formula, symmetry, theory, median optical transition energy [eV]
PMW (Pb₂MgWO₆), No. 14, r2SCAN, 6.008